DFT results

We ran DFT-HSE06 on Nb₂ZnC [P6₃/mmc, no. 194] ((101̄0) plane strained biaxially by +2%, remaining dimensions unchanged) (remark: without LO-TO splitting) and found that its highest phonon wavenumber at q = 0 (without LO–TO splitting) is 666 cm-1.
We ran DFT-PBEsol on nickel metasilicate (NiSiO₃) [R3c, no. 161] (remark: without LO-TO splitting) and found that its highest phonon wavenumber at q = 0 (without LO–TO splitting) is 787 cm-1.
We ran DFT-PBEsol on Zr4TiNb3Ge4 [I-42m] and found that its electronic density of states near the Fermi level (within about 0.4 eV) is 0.564 states/eV per atom.
We ran PET-OMAD-S (machine-learned potential) on ordered Cd₀.₂Hg₀.₂Zn₀.₆S [R3m, no. 160] and found that its K_0 is 67 GPa.
When NaTaOCl₄ [C2, no. 5] is calculated with r2SCAN+D3(BJ), the volume is 22.4 Å3/atom.
We ran HSE03 on thortveitite-type scandium pyrogermanate [C2/m, no. 12] and found that its calculated E_gap is 6.07 eV.
When TiAlSe [P4/nmm, no. 129] (lattice fixed to that of ZrAlSe) is calculated with DFT-HSE06 (remark: without LO-TO splitting), the highest phonon wavenumber at q = 0 (without LO–TO splitting) is 384 cm-1.
When ordered In₀.₂₅Ga₀.₇₅P₀.₇₅Sb₀.₂₅ [P3m1, no. 156] is calculated with DFT-r2SCAN, the mass density is 4.721 g/cm³, the mean distance to the closest neighbouring atom is 2.428 Å, the a-axis length is 4.045 Å, the unit-cell parameter c is 13.37 Å and the average distance from the P site to its 4 nearest neighbors is 2.459 Å.
When Sc₃NiAu₂ [P4/mmm, no. 123] is calculated with DFT-PBEsol (remark: without LO-TO splitting), the highest phonon wavenumber at q = 0 (without LO–TO splitting) is 260 cm-1.
We ran DFT-r2SCAN on MgY₄Se₇ [Cm, no. 8] (uniaxial strain ∥ [010]: +1%) and found that its volume is 25.3 Å3/atom.
When ZnRh₃ [P6̄m2, no. 187] is calculated with DFT-r2SCAN, the volume is 13.7 Å3/atom.
When TaS4 [P4/mcc] is calculated with DFT-r2SCAN, the electronic density of states near the Fermi level (within about 0.2 eV) is 0.222 states/eV per atom, the isotropic shear modulus μ (Hill approximation) is 58.43 GPa, the polycrystalline Young's modulus (Hill) is 140.4 GPa, the c11 is 180.9 GPa, the c12 is 39.83 GPa and the c13 is 18.77 GPa.
When ordered Mg₀.₂₅Hg₀.₇₅S [P3m1, no. 156] (shear strain of +2.25% between the [11̄00] and [0001] directions) is calculated with DFT-PBEsol, the min. optical phonon freq. at Γ (imag. as negative) is 22.24 cm-1.
When LaRuRhP₂ [I4̄m2, no. 119] is calculated with SevenNet-l3i5 (machine-learned potential), the c44 is 12.60 GPa, the VRH Poisson's ratio is 0.370, the longitudinal wave velocity of the polycrystalline aggregate is 4.240 km/s, the polycrystalline transverse sound velocity is 1.925 km/s and the elastic Debye temperature θ_D is 246.8 K.
When ScBiS₂ [P1, no. 1] is calculated with rev-vdW-DF2, the volume is 25.3 Å3/atom.
We ran DFT (LDA) on ordered Na₀.₂₅Li₀.₇₅H [Pm3̄m, no. 221] and found that its polycrystalline transverse sound velocity is 5.802 km/s and its elastic Debye temperature θ_D is 905.6 K.